Simulation summary

| Formula | System | Theory | Remark | Result |
|---|---|---|---|---|
| gas-phase dissociation Sc(NH2)(OiPr)2 → Sc(NH2)(OiPr) + OiPr | - | r²SCAN-D4//ωB97X-D3(BJ) | not checked against measurements | D_0 4.90 eV |
| hydroxylated monoclinic ZrO2(-111), with 4.5 bridging OH per nm² | N atom (bonded to 2 C and Zr; one of 2 alike) of intact adsorbed Zr(NMe2)4, coverage 0.75 per nm² | r²SCAN on r²SCAN+rVV10 geometries | a bond of the surface opens | initial-state Bader charge of N (no core hole) -1.27 e; Bader charge of N with the core hole (hole charge included) -1.21 e; ΔN_Bader of the adsorbate (core-hole state minus ground state, overestimates charge transfer) 0.20; initial-state N 1s CLS range over like atoms (max − min) 0.16 eV |